Simulation summary

Ba$_2$RuPbO$_6$ (space group P4/mmm, no. 123); GGA-PBEsol; average volume per atom 14.6 Å3/atom
BaCuZrO$_4$ (space group I4mm, no. 107), at 2 gigapascals; GGA-PBE; average volume per atom 13.6 Å3/atom
Mn$_4$Ir$_3$RhSi$_4$ (space group Pm, no. 6), uniaxial strain ε = -1.6% along [010]; GGA-PBE; longest Ir bond length in the first coordination shell 2.446 angstrom; average lateral strain 0.618 %
PtZrSSe$_3$, two-dimensional structure, -0.75% equibiaxial in-plane strain; HSE06@PBE (remark: doubtful); ionization energy 5.73 eV
Ba$_2$SrSn$_3$O$_9$ (space group P4/mmm, no. 123), +3% (001) biaxial strain; HSE06@PBE; calculated E$_g$ 2.22 eV
α-NaS (space group P-62m), -2% biaxial strain in the (0001) plane; GLLB-SC; calculated min. direct gap 2.806 eV
NaAsF4 (space group R-3m); PET-MAD-S 1.6+D3(BJ) (machine-learned potential); formation energy from the elements -2.32 eV atom⁻¹
NbRu$_2$Al (space group P4/mmm, no. 123); DFT-LDA; incompressibility 252 GPa
ordered In$_{0.75}$Ga$_{0.25}$ (space group Cmmm, no. 65); GGA-PBEsol; formation energy from the elements 0.02 eV atom⁻¹
LiAgP$_2$S$_6$ (space group C2, no. 5), -1% (010) biaxial strain; HSE06@PBE; calculated min. direct gap 2.526 eV
MoSi2-type AlAu2 (space group I4/mmm); MACE-MPA-0 (machine-learned potential); minimum optical phonon frequency ω$_{min}$ at the Γ point (imaginary modes negative) 84.38 1/cm
Hg$_4$Zn$_4$S$_5$Se$_3$ (space group Cm, no. 8); Stillinger-Weber (force field); average volume per atom 23.5 Å3/atom
Ga4TeSeS2 (space group P3m1), +0.8% biaxial strain in the (0001) plane; PBE+D3(BJ); strain perpendicular to the (0001) plane -0.536 %
HfP (space group P6$_3$/mmc, no. 194), fixed TiP cell; GGA-PBEsol (remark: doubtful: the average over energy may be far from the value at the Fermi level itself, and can even change the other way); N(E) within ~0.2 eV of E$_F$ 0.197 states/eV per atom
ZrRu$_2$N$_3$ (space group I4/mmm, no. 139); MACE-MPA-0 (machine-learned potential); average volume per atom 11.3 Å3/atom
MoGeSi (space group Fdd2); BLYP (remark: doubtful: it includes the strain energy of another functional's geometry); formation energy from the elements 0.16 eV atom⁻¹
LiPbH$_3$ (space group Pm$\bar{3}$m, no. 221), fixed LiBaH$_3$ cell; GGA-PBE; incompressibility 25 GPa
Mg$_2$PdAg (space group P4/mmm, no. 123); r²SCAN; minimum optical phonon frequency ω$_{min}$ at the Γ point (imaginary modes negative) 99.11 1/cm
CuGaF$_2$Cl$_2$ (space group P4mm, no. 99); DFT-LDA (remark: doubtful); N(E) within ~0.2 eV of E$_F$ 0.204 states/eV per atom
NbWSi (space group P-62m); WC; average volume per atom 15.3 Å3/atom
cubic perovskite SrTiO$_3$, at 6 gigapascals; GW (G0W0@PBE); calculated E$_g$ 3.40 eV; vs measured: SrTiO3 (perovskite, Pm-3m) at ambient pressure: band gap 3.25 eV (indirect)
HfPtS$_4$ (space group P2/m, no. 10); PBE+D3(BJ) (remark: without LO-TO splitting); top zone-centre optical mode 347 1/cm
chalcopyrite CuGaSe$_2$, uniaxial strain ε = -1% along [001]; PBEsol+D3(BJ); energy relative to the unstrained structure 0.336 meV atom⁻¹; axial stress under uniaxial loading (tensile positive) -0.490 GPa
InGaAlAs$_3$ (space group P3m1, no. 156); HSE; calculated E$_g$ 1.04 eV